Simulation summary

[PBEsol ΔSCF on r²SCAN+rVV10 geometries] hydroxylated (-111) surface of monoclinic HfO2 with 2.3 terminal and 2.3 bridging OH groups per nm², surface Hf atom (bonded to 6 O, and to O of the adsorbate; 1.6 Å below the adsorbate-free surface's top heavy atom) beside the adsorbed product of the step O-H* + O-Zr(OH)3* → (O)2Zr(OH)2* + H2O (earlier: ZrCl4 binds at O-H and loses Cl as HCl, then H2O replaces the grafted group's Cl with OH, releasing HCl (three times)), surface concentration Γ = 0.76 nm⁻² (remark: its lab check passed, but had no case like this; the product may have lower forms; less sure for a transition metal in a compound): XPS chemical shift of Hf 4f7/2 from the substrate component = 0.25 eV